{"compound": "hexagonal La2O3", "space_group": "P-3m1, no. 164", "system": "substitutional rhodium on the lanthanum site (RhLa)", "method": "DD-RSH-CAM", "zero phonon line (electron capture at charge 0) [eV]": 3.49, "relaxation energy (electron capture at charge 0) [eV]": 1.02, "mean phonon energy (electron capture at charge 0) [meV]": 71, "lower bound on the Huang Rhys factor (electron capture at charge 0)": 14.3, "classical barrier to nonradiative capture (electron capture at charge 0) [eV]": 1.50, "emission peak if radiative (electron capture at charge 0) [eV]": 2.47}
{"compound": "Ta2Br10 sublimation", "system": "molecular solid crystallizing in C2/m, primitive cell containing 3 formula units", "method": "PBE0-D4//rev-vdW-DF2", "remark": "the same calculation in rev-vdW-DF2 missed its lab check on differences between like compounds", "static sublimation energy (no vibrations) [kJ/mol]": 144.7, "sublimation enthalpy at 298 K [kJ/mol]": 139.7, "D4 dispersion part of the static sublimation energy [kJ/mol]": 165.0}
{"compound": "amorphous indium gallium zinc oxide with an atomic ratio of In:Ga:Zn = 2:3:1", "system": "In atom (neighbours O at 2.11, 2.12, 2.16, 2.16 and 2.21 Å; nearest metal Ga at 3.02 Å; 2.36 Å from the defect) at an O vacancy holding two H (charge +1; as H2; the missing O was bonded to 1 In, 2 Ga and 1 Zn; nearest metals Ga at 2.1 Å, Ga at 2.3 Å, In at 2.4 Å, Zn at 2.8 Å and Ga at 3.4 Å)", "method": "HSE06 on r2SCAN geometries", "remark": "a learned potential made the glass; this form is never the stable one in HSE06", "net s spin on the atom (in its PAW sphere) [electrons]": 0.019, "net p spin on the atom (in its PAW sphere) [electrons]": 0.016, "net d spin on the atom (in its PAW sphere) [electrons]": 0.007}
{"compound": "clean Si0.25Ge0.75(001)-2×1", "system": "band of the antisymmetric deformation of GeH3 bonded to Si (2 modes per cell) at the reacting site after the step GeH4(g) → GeH3* + H* (at the two atoms of one dimer (bare Si and bare Si)), computational cell 2.5 nm² in area", "method": "r2SCAN+rVV10", "remark": "the product may have lower forms", "harmonic wavenumber (intensity-weighted mean) [cm-1]": 877, "harmonic wavenumber with D in place of H [cm-1]": 623}
{"compound": "SiH3F on Si-terminated tetragonal WSi2(112)", "method": "rev-vdW-DF2", "zero-point energy change on adsorption [eV]": 0.02, "net Bader charge on the adsorbate [e]": -0.05, "work function change on adsorption (one adsorbate per 1.24 nm²) [eV]": 0.33, "highest harmonic wavenumber of the adsorbate [cm-1]": 2179}
{"compound": "HfO2(-111) (monoclinic, clean surface)", "system": "surface Hf atom (bonded to 7 O, and to O of the adsorbate; 1.5 Å below the adsorbate-free surface's top heavy atom) beside reacted H2O2 (split into HO2 (on Hf) and H (on O)), surface concentration Γ = 0.76 nm⁻²", "method": "HSE06 ΔSCF on r2SCAN+rVV10 geometries", "remark": "its lab check passed, but had no case like this; its calibration, in a metal, may not carry over; other products may be lower; less sure for a transition metal in a compound", "core-level Hf 4f7/2 binding energy (from the vacuum level of the adsorbate-free surface, calibrated to one measured line) [eV]": 21.72}
{"compound": "gas-phase ion-pair dissociation e⁻ + SOF2 → SF2⁺ + O⁻ + e⁻", "method": "PBE0-D3(BJ)//ωB97X-D3(BJ)", "remark": "not checked against measurements", "thermochemical threshold energy at 0 K [eV]": 14.04}
{"compound": "aqueous reaction HOOCCOOH + Ga(OH)2(OGa(OH)2(H2O))(H2O) → Ga(OH)2(OC(O)(C(O)(OH)))(H2O) + Ga(OH)3(H2O)", "system": "non-ionized species at 1 mol·L⁻¹ in pure water, solvent not modeled explicitly", "method": "DLPNO-CCSD(T)/CBS//B3LYP-D4 plus ωB97M-V/SMD solvation", "remark": "checked against only a few measurements", "Gibbs energy of reaction at 25 °C [kJ/mol]": 12.5}
{"compound": "reaction Ru(hfac)2(CO)* → Ru(hfac)(CO)* + hfac* on Ru(0001)", "system": "hfac: hexafluoroacetylacetonate", "method": "rev-vdW-DF2", "remark": "the saddle has no imaginary mode on a rigid slab", "Ru-O distance in the transition state (breaking bond) [Å]": 2.59, "net Bader charge on the adsorbate in the transition state [e]": -2.21, "zero-point correction to the forward barrier [eV]": -0.06}
{"compound": "amorphous indium gallium zinc oxide with an atomic ratio of In:Ga:Zn = 2:1:1", "system": "O atom (bonded to 2 In and 1 Zn; 3.52 Å from the defect) at an O vacancy (charge 0; the missing O was bonded to 3 In and 1 Zn; nearest metals In at 1.8 Å, In at 2.0 Å, Zn at 2.1 Å, In at 2.6 Å and Ga at 3.3 Å)", "method": "HSE06 on r2SCAN geometries", "remark": "such values missed their lab check; a learned potential made the glass", "quadrupole coupling C_Q of ¹⁷O [MHz]": 4.84}
{"compound": "fourth intermediate in the aqueous cleavage of the Si-N bond of Si(NH2)2F-NHSiH3 (a cluster model of silicon nitride) by HF", "system": "4 further explicit waters, etchant at 1 mol/L, associative path; at this point: adduct", "method": "B3LYP-D4/C-PCM", "Si-N distance (bond to the leaving group) [Å]": 1.939, "Si-O distance (new bond) [Å]": 1.724, "angle between the new bond and the bond to the leaving group [degrees]": 93}
{"compound": "ZrO2", "space_group": "P4_2/nmc, no. 137", "system": "substitutional titanium on the zirconium site (TiZr)", "method": "r2SCAN", "remark": "this charge state isn't settled", "distance from the Ti atom to its nearest neighbour, O (charge -2) [Å]": 2.15, "displacement of the Ti atom from the lattice site (charge -2) [Å]": 0.01}
{"compound": "amorphous InGaZnO4", "system": "H atom (neighbours Ga at 1.57 Å (which has 3 O); nearest O at 2.62 and 2.77 Å) at an O vacancy holding one H (charge +1; as H on metal; the missing O was bonded to 1 In, 1 Ga and 2 Zn; nearest metals Ga at 1.9 Å, In at 2.3 Å, Zn at 2.6 Å, Zn at 3.1 Å and In at 3.6 Å)", "method": "r2SCAN", "remark": "such values missed their lab check, which had only other elements; a learned potential made the glass; includes a lasting rearrangement of the glass", "quadrupole coupling C_Q of ²H [MHz]": 0.073, "field-gradient asymmetry η": 0.13}
{"compound": "gas-phase dissociative electron attachment e⁻ + TaMeCl2 → TaMeCl + Cl⁻", "method": "B2GP-PLYP-D3(BJ)//ωB97X-D3(BJ)", "remark": "not checked against measurements; a ground state's spin is unsure", "thermochemical threshold energy at 0 K [eV]": 1.66}
{"compound": "SiO2", "space_group": "P3_121, no. 152", "system": "α-quartz structure, uniaxial tension along [2-1-13], all other stress components relaxed", "method": "PBEsol", "remark": "the same calculation in r2SCAN missed its lab check; the indices depend on the axes' setting, which may be turned 180° about c from the usual one; the crystal gives way abruptly", "ideal tensile strength (first peak of the true stress) [GPa]": 44.8}
{"compound": "one Zn atom on free-standing monolayer 1H-WSe2 with one Se vacancy in the upper face", "method": "rev-vdW-DF2 on r2SCAN+rVV10 geometries", "remark": "the same calculation in r2SCAN+rVV10 missed its lab check", "binding energy (at its deepest site, against the free atom, positive if bound) [eV]": 0.30, "energy relative to the free atom (at the transition state for passing through) [eV]": 3.79, "energy relative to an adatom on the pristine sheet (at its deepest site) [eV]": -0.16, "energy relative to an adatom on the pristine sheet (at the transition state for passing through) [eV]": 3.93}
{"compound": "bare rutile TiO2(110)", "system": "reaction Ti* + ZrCl4(g) → [1 Zr in Ti's place]* + TiCl4(g) at a top Ti atom (originally bonded to 5 O), 1.15 nm² cell", "method": "r2SCAN+rVV10", "remark": "not checked against measurements; sensitive to the slab's thickness", "reaction energy of the conversion [eV]": 0.10}
{"compound": "the gas-phase dissociative ionization e⁻ + InH2(NiPr2) → InH(NiPr2)⁺ + H + 2 e⁻", "method": "r2SCAN-D4//ωB97X-D3(BJ)", "remark": "not checked against measurements", "thermochemical threshold energy at 0 K [eV]": 8.76}
{"compound": "amorphous In-Zn-O with In:Zn = 1:1", "system": "O atom (bonded to 2 In and 1 Zn at 2.04 to 2.11 Å), pristine, quenched model 3", "method": "LAK on r2SCAN geometries", "remark": "such values missed their lab check; a learned potential made the glass", "quadrupole coupling C_Q of ¹⁷O [MHz]": 3.41}
{"compound": "gaseous SiMe(OEt)2", "system": "name: diethoxo(methyl)silicon", "method": "binary-encounter-Bethe (BEB) theory on Hartree-Fock orbitals with an ωB97M-V threshold", "remark": "not checked against measurements", "electron-impact ionization rate coefficient (Maxwellian electrons, kT = 2 eV) [m³/s]": 6e-16, "electron-impact ionization rate coefficient (Maxwellian electrons, kT = 3 eV) [m³/s]": 3.7e-15, "electron-impact ionization rate coefficient (Maxwellian electrons, kT = 5 eV) [m³/s]": 2.2e-14, "electron-impact ionization rate coefficient (Maxwellian electrons, kT = 10 eV) [m³/s]": 1.2e-13}
{"compound": "alpha-Al2O3", "system": "substitutional sulfur on the oxygen site (SO), spin state with total moment 0 μB for defect charge +2 and 1 μB for defect charge +1", "method": "r2SCAN", "remark": "one charge is never the lowest (negative U); a lower electronic state was found; such values missed their lab check", "relaxation energy (charge +2, from the geometry of charge +1) [eV]": 1.59, "relaxation energy (charge +1, from the geometry of charge +2) [eV]": 3.38}
{"compound": "vacant O site near the boundary between non-crystalline HfO2 and non-crystalline InGaZnO4", "system": "4.0 Å into the amorphous InGaZnO4 from interface 1, site bonded to 3 Ga, EF at the VBM of amorphous InGaZnO4, vs. O2 molecules", "method": "r2SCAN", "remark": "one site in one model; includes a wider rearrangement of the stack; not converged with the cell's size; a lower structure may be missing; not checked against measurements", "formation energy (charge +2) [eV]": 0.37}
{"compound": "bilayer of α-In2Se3-type Ga2S3 (fourfold side down) on α-In2Se3-type Ga2S3 (fourfold side up) in AcBbA BaAcB stacking", "system": "stacking order: bottom → top, anions: uppercase", "method": "rev-vdW-DF2", "remark": "not checked against measurements", "calculated band gap [eV]": 1.51}
{"compound": "reaction CH2CHC(O)CHCCHC* + O* → CHCHC(O)CHCCHC* + OH* on the Ni(111) surface", "method": "harmonic transition-state theory on r2SCAN+rVV10//rev-vdW-DF2", "remark": "the same calculation in rev-vdW-DF2 missed its lab check on barriers", "log10 of the forward rate constant in s⁻¹ (200 °C, per site at unit coverages)": -0.1, "log10 of the forward rate constant in s⁻¹ (300 °C, per site at unit coverages)": 2.2, "log10 of the forward rate constant in s⁻¹ (400 °C, per site at unit coverages)": 3.8, "log10 of the backward rate constant in s⁻¹ (300 °C, per site at unit coverages)": 3.1}
{"compound": "electron-induced heterolytic dissociation InF3(C2H4) → InF3⁻ + C2H4⁺ in the gas phase", "method": "CCSD(T)//ωB97X-D3(BJ)", "remark": "not checked against measurements", "thermochemical threshold energy at 0 K [eV]": 8.77}
{"compound": "monoclinic (P21/c) HfO2 with Al on 6.25% of the cation sites and compensating vacancies on 1.56% of the O sites", "system": "clamped to the polar phase's (111) plane at -2% biaxial strain, in its own lowest orientation, one quasi-random Hf30Al2O63 cell", "method": "HSE06 on r2SCAN+rVV10 geometries", "remark": "not checked against measurements; the monoclinic phase is strongly distorted", "calculated band gap (counting any defect levels) [eV]": 5.63}
{"compound": "HfSiO4", "space_group": "I41/amd", "system": "vacancy of Si, charge -2, spin 1, about C2 symmetry, nucleus: Si with 4 O at 1.62 to 1.63 Å, 3.4 Å from the atom with the most spin, mean of 2 alike", "method": "PBEsol on HSE06 geometries", "remark": "this charge is never the stable one", "net spin on the atom (in its Voronoi cell) [electrons]": 0.000}
{"compound": "amorphous In-Ga-Zn oxide (In:Ga:Zn = 1:2:1)", "system": "Ga atom (bonded to 4 O; 3.95 Å from the defect) at interstitial H (charge -1; as a hydroxyl; nearest metals In at 2.6 Å, Ga at 2.6 Å, In at 2.6 Å, Ga at 2.9 Å and Ga at 3.3 Å)", "method": "LAK on r2SCAN geometries", "remark": "such values missed their lab check; a learned potential made the glass; metals trap two of the electrons, and in HSE06 such forms are almost never as stable as charge +1; includes a lasting rearrangement of the glass", "quadrupole coupling C_Q of ⁷¹Ga [MHz]": 14.3}
{"compound": "bare tetragonal W2N(001), of the β-Mo2N type", "system": "reaction H2 → H* + H* (with one H going to the surface's N), 1.46 nm² of surface per supercell", "method": "rev-vdW-DF2//r2SCAN+rVV10", "remark": "not checked against measurements; its electronic state is in doubt; the slab has a lower form", "reaction energy (from the separated reactants to the adsorbed products, with the surface annealed) [eV]": -0.23}
{"compound": "Ti(N(CH3)2)2(C2H4)Cl adsorbed on Al-terminated Al3Ti(110)", "method": "optB88-vdW//rev-vdW-DF2", "remark": "the same calculation in rev-vdW-DF2 missed its lab check", "formation energy (against Ti(s), CH4(g), NH3(g), HCl(g) and H2(g)) [eV]": 1.10}
{"compound": "Hf0.5Zr0.5O2(001) thin-film capacitor (polar Pca2_1 phase) with NbN(001) electrodes at zero bias (short circuit)", "system": "tFE = 8 cation layers, ordered cations, B1-NbN strained to the FE lattice, abrupt monodomain model, P vs. cubic fluorite", "method": "r2SCAN+rVV10", "remark": "not checked against measurements; the film became distorted at an interface", "mean out-of-plane polar cation-anion offset in the bulk [Å]": 0.29}
{"compound": "cubic In2O3", "system": "substitutional calcium on the indium site (CaIn), 1 × 10²⁰ cm⁻³ defects in the -1 charge state on C2 indium sites, excluding phonon scattering by free carriers", "method": "HSE06 (partly with r2SCAN force constants) + T-matrix and Boltzmann transport", "remark": "the same calculation in r2SCAN missed its lab check on dopants that give free carriers; the defect's scattering is probably a little low", "mean phonon-defect scattering rate (0.5 THz) [ns⁻¹]": 0.0095, "mean phonon-defect scattering rate (1 THz) [ns⁻¹]": 0.14, "mean phonon-defect scattering rate (1.5 THz) [ns⁻¹]": 0.62, "mean phonon-defect scattering rate (2 THz) [ns⁻¹]": 1.9, "mean phonon-defect scattering rate (3 THz) [ns⁻¹]": 7.6, "mean phonon-defect scattering rate (4 THz) [ns⁻¹]": 31}